DFT results

cubic Zn3As2 (Pn-3m, cubic); PBE+D3(BJ) (remark: doubtful); DOS near E_F (about ±0.2 eV): 0.171 states/eV per atom